half-Heusler NbRuSb in F-43m, -3.6% biaxial strain in the (001) plane | PBEsol on HSE06 bands+SOC | 300 K hole mobility μ_p, avg. over crystal directions 114.8 cm²/Vs | in-plane averaged hole mobility μ_h (strained plane, T = 300 K) 86.52 cm²/Vs | out-of-plane hole mobility at room temperature (normal to the strain plane) 171.4 cm²/Vs
ordered Ga0.75Al0.25N in P-43m, No. 215 | PBEsol on HSE06 bands+SOC (remark: doubtful) | 300 K hole mobility μ_p, avg. over crystal directions 52.39 cm²/Vs | longitudinal hole mobility μ_h (along the stress, T = 300 K) 52.39 cm²/Vs | 300 K mobility of holes averaged over directions perpendicular to the stress 52.39 cm²/Vs